{"formula": "Y5Co2O12", "sg": "P1, triclinic", "case": "(010) surface plane, top layer 2 Y, then 4 O, from the bulk band edges", "xc": "HSE06", "EA [eV]": 2.9}
{"formula": "spinel nickel germanate", "case": "(111) surface plane, top layer half a layer of Ni, then 4 O, from the bulk band edges", "xc": "HSE06", "EA [eV]": 1.5}